Computed values

At the Boltzmann equation in r2SCAN+U level, sodium cuprate(III) (Pnnm, orthorhombic) (temperature: 300) shows a directionally averaged κ_L at 300 K (BTE, r2SCAN+U) of 15.43 W m-1 K-1, a lowest directional κ_L at 300 K (r²SCAN+U) of 4.83 W m-1 K-1, a κ_L,max/κ_L,min (r2SCAN+U, 300 K) of 7.4, an average frequency-normalised phonon broadening at 300 K at the r2SCAN+U level of 2.3 % and a proportion of κ_lat due to intermode phonon tunnelling at 300 K (Boltzmann transport, r²SCAN+U) of 1.52 %.